Simulation summary

- orthorhombic ordered Hg0.5Zn0.5S0.5Se0.5 in Pmm2, No. 25: PBE frequency of the lowest Γ-point optical mode (negative values denote imaginary frequencies) 34.78 cm⁻¹
- cubic Cd3Pd in Pm-3m, No. 221, -1.5% uniaxial strain along [001]: PBEsol frequency of the lowest Γ-point optical mode (negative values denote imaginary frequencies) 91.06 cm⁻¹
- ordered Ta0.75Nb0.25S2, isolated sheet, +1% biaxial strain in its plane: PBEsol frequency of the lowest Γ-point optical mode (negative values denote imaginary frequencies) 89.22 cm⁻¹
- rhombohedral InScO3 in R32, No. 155: RPBE frequency of the lowest Γ-point optical mode (negative values denote imaginary frequencies) 139.0 cm⁻¹